Simulation summary

Within RPBE on r²SCAN+rVV10 geometries, isolated Sc atom on substrate-free single-layer h-BN with a 21.8° misorientation tilt boundary of pentagons and heptagons having homonuclear N-N bonds (remark: the same calculation in r2SCAN+rVV10 missed its lab check) is found to have a binding strength at the deepest site, measured from the isolated atom (positive if bound) of 3.34 eV and a ΔE<sub>min</sub> (ref. adatom on pristine sheet) of -3.40 eV. The Mn_Ru-N_i pair in Ru (P6<sub>3</sub>/mmc) (supercell of 96 sites, pair distance 4.26 Å, 1 shared host neighbour, N with 6 neighbouring Ru) was studied in PBEsol on rescaled r²SCAN geometries (remark: not checked against measurements; the functionals find different magnetic states), where its binding energy (positive for attraction) equals 0.051 eV. The Mn_Mo-N_i pair in Mo (Im-3m) (supercell with 108 lattice sites) was studied in PBEsol on rescaled r²SCAN geometries (remark: not checked against measurements; the functionals find different magnetic states; the interaction reaches far, so further shells and periodic images may matter), where its E<sub>b</sub> of the most stable configuration found (E<sub>b</sub> > 0 for attraction) equals 0.978 eV. Within PBEsol on rescaled r²SCAN geometries, the substitutional Al-Al pair on Si sites in NiSi (Pnma) (structure type: MnP, supercell: 96 sites, pair distance: 3.85 Å, site-to-site distance: 3.80 Å, shared host neighbors: 2) (remark: not checked against measurements) is found to have a binding energy (positive for attraction) of -0.039 eV. one Nb atom on free-standing monolayer 1H-MoS2 with O in place of both S atoms of one column was studied in r²SCAN+rVV10 (remark: this method missed its lab check; a lower state that displaces an atom of the sheet isn't counted), where its binding strength at the deepest site, measured from the isolated atom (positive if bound) equals 3.30 eV, its relative energy of the deepest site (zero: Nb atom in its bulk) equals 3.46 eV and its ΔE<sub>min</sub> (ref. adatom on pristine sheet) equals -0.64 eV. Within r²SCAN+rVV10, single V atom on free-standing ML 1H-MoS<sub>2</sub> with a pair of nearest-neighbour vacant S columns (remark: this method missed its lab check; at its deepest site the atom has taken the place of one S, which it pushed off) is found to have a binding strength at the deepest site, measured from the isolated atom (positive if bound) of 4.68 eV, a relative energy of the deepest site (zero: V atom in its bulk) of 0.24 eV and a ΔE<sub>min</sub> (ref. adatom on pristine sheet) of -2.24 eV. Within PBEsol on rescaled r²SCAN geometries, the F-O complex (off-center substitutional F at the Rh site, interstitial O) in Rh (Fm-3m) (supercell with 108 lattice sites) (remark: not checked against measurements; may include binding to the vacancy beside F; the interaction reaches far, so further shells and periodic images may matter) is found to have an E<sub>b</sub> of the most stable configuration found (E<sub>b</sub> > 0 for attraction) of 1.349 eV. Within HSE06+rVV10 on r²SCAN+rVV10 geometries, one Ti atom on free-standing pristine monolayer 1H-WSe<sub>2</sub>, at 4% biaxial tension (remark: the same calculation in r2SCAN+rVV10 missed its lab check; at its deepest site the atom has taken the place of one W, which it pushed off) is found to have a binding strength at the deepest site, measured from the isolated atom (positive if bound) of 3.98 eV. Within PBEsol on rescaled r²SCAN geometries, the Mn-O pair (Mn on Al's site and interstitial O) in RuAl (Pm-3m) (CsCl type structure, 108-site supercell, 4.50 Å apart, sharing no host neighbours, O beside 2 Al and 3 Ru) (remark: not checked against measurements; the lone Mn would take another site where the host is poor in Ru) is found to have a binding energy (positive for attraction) of 0.035 eV. Within PBEsol on rescaled r²SCAN geometries, the Ti-O pair (Ti on Al's site and O off-centre on a vacant Ni site) in NiAl (Pm-3m) (CsCl type structure, 108-site supercell) (remark: not checked against measurements; may include binding to the vacancy beside O) is found to have an E<sub>b</sub> of the most stable configuration found (E<sub>b</sub> > 0 for attraction) of 0.525 eV. Within PBEsol on rescaled r²SCAN geometries, the F-O pair (both atoms off-center substitutionals on Ir sites) in Ir (Fm-3m) (108-site supercell, r = 2.56 Å, lattice-site spacing 2.72 Å, no neighbours of the host in common, F with 2 Ir neighbours, O with 3 Ir neighbours) (remark: the same calculation in r2SCAN missed its lab check on indium's pairs in Cu and Ag; may include binding to the vacancies beside the guests; the interaction reaches far, so further shells and periodic images may matter) is found to have a binding energy (positive for attraction) of 1.316 eV. single Cs atom on free-standing monolayer 1H-WSe<sub>2</sub> with a V_WSe3 vacancy complex (one W and three neighbouring Se, cut from the upper face) was studied in rev-vdW-DF2 on r²SCAN+rVV10 geometries (remark: the same calculation in r2SCAN+rVV10 missed its lab check), where its binding strength at the deepest site, measured from the isolated atom (positive if bound) equals 2.57 eV and its ΔE<sub>min</sub> (ref. adatom on pristine sheet) equals -1.45 eV. one In atom on free-standing graphene with a single C vacancy, at 2% biaxial tension was studied in HSE06+rVV10 on r²SCAN+rVV10 geometries (remark: the same calculation in r2SCAN+rVV10 missed its lab check), where its binding strength at the deepest site, measured from the isolated atom (positive if bound) equals 3.04 eV, its ΔE<sub>TS</sub> for atom permeation, referenced to the gas-phase atom equals -0.60 eV, its ΔE<sub>min</sub> (ref. adatom on pristine sheet) equals -1.91 eV and its energy relative to an adatom on the pristine sheet at the transition state for passing through equals 0.52 eV. Within RPBE on rescaled r²SCAN geometries, the Ti_Al-O_i pair in Al (Fm-3m) (108-site supercell, pair separation 3.48 Å, 2 common host neighbors, O coordinated by 4 Al) (remark: not checked against measurements; the interaction reaches far, so further shells and periodic images may matter) is found to have a binding energy (positive for attraction) of -0.073 eV. Within PBEsol on rescaled r²SCAN geometries, the C-N pair (interstitial C and interstitial N) in Co (Fm-3m) (108-site supercell, 2.65 Å apart, sharing 2 host neighbours, C beside 6 Co, N beside 6 Co) (remark: not checked against measurements) is found to have a binding energy (positive for attraction) of -0.191 eV. one Mg atom on free-standing monolayer 1T-HfSe2 with two Se vacancies, one in each face and as close as they can be was studied in RPBE on r²SCAN+rVV10 geometries (remark: the same calculation in r2SCAN+rVV10 missed its lab check; the empty opening is metastable), where its binding strength at the deepest site, measured from the isolated atom (positive if bound) equals 1.08 eV, its ΔE<sub>TS</sub> for atom permeation, referenced to the gas-phase atom equals 0.18 eV, its ΔE<sub>min</sub> (ref. adatom on pristine sheet) equals -0.29 eV and its energy relative to an adatom on the pristine sheet at the transition state for passing through equals 0.97 eV. single S atom on free-standing graphene, divacancy with 4 rim C → N substitutions was studied in r²SCAN+rVV10 (remark: barely checked against measurements), where its BE at the most stable site (vs. gas-phase atom, positive if bound) equals 1.96 eV and its relative stability vs an adatom on the pristine sheet at the deepest site (negative = more stable) equals -1.39 eV. The W-W pair (W on Cu's site) in Cu (Fm-3m) (108-site supercell) was studied in RPBE on rescaled r²SCAN geometries (remark: the same calculation in r2SCAN missed its lab check on indium's pairs in Cu and Ag; the interaction reaches far, so further shells and periodic images may matter), where its E<sub>b</sub> of the most stable configuration found (E<sub>b</sub> > 0 for attraction) equals 1.092 eV. one Cd atom on a free-standing trigonal-prismatic (1H) WSe<sub>2</sub> monolayer missing two adjacent Se atoms from its upper face was studied in RPBE on r²SCAN+rVV10 geometries (remark: the same calculation in r2SCAN+rVV10 missed its lab check), where its binding strength at the deepest site, measured from the isolated atom (positive if bound) equals -0.72 eV, its ΔE<sub>TS</sub> for atom permeation, referenced to the gas-phase atom equals 4.75 eV, its ΔE<sub>min</sub> (ref. adatom on pristine sheet) equals 0.58 eV and its energy relative to an adatom on the pristine sheet at the transition state for passing through equals 4.60 eV. Within HSE06+rVV10 on r²SCAN+rVV10 geometries, individual Pb atom on a free-standing 1H-WSe<sub>2</sub> membrane with a hole of one W atom and the six Se atoms bonded to it (remark: the same calculation in r2SCAN+rVV10 missed its lab check; the empty opening is metastable) is found to have a binding strength at the deepest site, measured from the isolated atom (positive if bound) of 6.70 eV and a ΔE<sub>min</sub> (ref. adatom on pristine sheet) of -5.76 eV. single Zn atom on free-standing monolayer 1H-MoTe<sub>2</sub> with one Te of the top layer substituted by O was studied in HSE06+rVV10 on r²SCAN+rVV10 geometries (remark: the same calculation in r2SCAN+rVV10 missed its lab check), where its binding strength at the deepest site, measured from the isolated atom (positive if bound) equals 0.58 eV, its ΔE<sub>TS</sub> for atom permeation, referenced to the gas-phase atom equals 1.55 eV, its ΔE<sub>min</sub> (ref. adatom on pristine sheet) equals -0.33 eV and its energy relative to an adatom on the pristine sheet at the transition state for passing through equals 1.80 eV. Within RPBE on rescaled r²SCAN geometries, the H-O interstitial pair in Nb (Im-3m) (4.08 Å pair in a 108-site cell, first shells of 4 Nb for H and 6 Nb for O, 1 host atom common to both) (remark: not checked against measurements) is found to have a binding energy (positive for attraction) of 0.053 eV. Within HSE06+rVV10 on r²SCAN+rVV10 geometries, one Pb atom on free-standing monolayer 1H-MoS2 with two neighbouring empty S columns (remark: the same calculation in r2SCAN+rVV10 missed its lab check) is found to have a binding strength at the deepest site, measured from the isolated atom (positive if bound) of 3.91 eV, a ΔE<sub>TS</sub> for atom permeation, referenced to the gas-phase atom of -1.22 eV, a ΔE<sub>min</sub> (ref. adatom on pristine sheet) of -2.81 eV and an energy relative to an adatom on the pristine sheet at the transition state for passing through of -0.11 eV. V adatom on a free-standing 1T-SnS<sub>2</sub> monolayer containing a single top-layer S vacancy was studied in HSE06+rVV10 on r²SCAN+rVV10 geometries (remark: the same calculation in r2SCAN+rVV10 missed its lab check; a lower state that displaces an atom of the sheet isn't counted), where its binding strength at the deepest site, measured from the isolated atom (positive if bound) equals 5.45 eV and its ΔE<sub>min</sub> (ref. adatom on pristine sheet) equals -1.41 eV. Within RPBE on r²SCAN+rVV10 geometries, one Nb atom on free-standing graphene with a 555-777 divacancy (remark: the same calculation in r2SCAN+rVV10 missed its lab check) is found to have a binding strength at the deepest site, measured from the isolated atom (positive if bound) of 2.81 eV, a ΔE<sub>TS</sub> for atom permeation, referenced to the gas-phase atom of 0.48 eV, a ΔE<sub>min</sub> (ref. adatom on pristine sheet) of -2.09 eV and an energy relative to an adatom on the pristine sheet at the transition state for passing through of 1.21 eV. Within rev-vdW-DF2 on r²SCAN+rVV10 geometries, a single F atom on a pristine freestanding 1H-WSe<sub>2</sub> monolayer (remark: barely checked against measurements) is found to have a BE at the most stable site (vs. gas-phase atom, positive if bound) of 1.94 eV and a relative energy at the most stable site, ½ F<sub>2</sub> reference of -0.77 eV. Cd adatom on free-standing graphene with a F-passivated six-atom pore (one ring missing), one F on each of the 6 rim atoms was studied in HSE06+rVV10 on r²SCAN+rVV10 geometries (remark: the same calculation in r2SCAN+rVV10 missed its lab check; a lower state that displaces an atom of the sheet isn't counted; a site away from the opening is lower), where its binding strength at the deepest site, measured from the isolated atom (positive if bound) equals 0.11 eV and its ΔE<sub>min</sub> (ref. adatom on pristine sheet) equals 0.06 eV. atomic N (one atom) on free-standing graphene with a single-ring hexavacancy lined by 6 O atoms in place of its rim carbons was studied in r²SCAN+rVV10 (remark: barely checked against measurements), where its BE at the most stable site (vs. gas-phase atom, positive if bound) equals 3.00 eV. single Zr atom on free-standing monolayer 1H-WS<sub>2</sub> with one S of the top layer substituted by O was studied in r²SCAN+rVV10 (remark: this method missed its lab check; a lower state that displaces an atom of the sheet isn't counted), where its binding strength at the deepest site, measured from the isolated atom (positive if bound) equals 3.34 eV, its relative energy of the deepest site (zero: Zr atom in its bulk) equals 2.62 eV and its ΔE<sub>min</sub> (ref. adatom on pristine sheet) equals -1.12 eV. isolated Rh atom on a suspended pristine 1T-PtSe<sub>2</sub> monolayer was studied in rev-vdW-DF2 on r²SCAN+rVV10 geometries (remark: the same calculation in r2SCAN+rVV10 missed its lab check; may not be converged; at its deepest site the atom has taken the place of one Pt, which it pushed off), where its binding strength at the deepest site, measured from the isolated atom (positive if bound) equals 3.73 eV. one Re atom on free-standing monolayer 1H-WS2 with a vacancy of one W and three of its S neighbours (cut from the upper face) was studied in rev-vdW-DF2 on r²SCAN+rVV10 geometries (remark: the same calculation in r2SCAN+rVV10 missed its lab check), where its binding strength at the deepest site, measured from the isolated atom (positive if bound) equals 8.74 eV and its ΔE<sub>min</sub> (ref. adatom on pristine sheet) equals -7.39 eV. Within HSE06+rVV10 on r²SCAN+rVV10 geometries, a lone manganese (Mn) atom on free-standing pristine monolayer h-BN, lattice stretched 2% in both in-plane directions (remark: the same calculation in r2SCAN+rVV10 missed its lab check) is found to have a binding strength at the deepest site, measured from the isolated atom (positive if bound) of 0.17 eV and a ΔE<sub>TS</sub> for atom permeation, referenced to the gas-phase atom of 6.08 eV.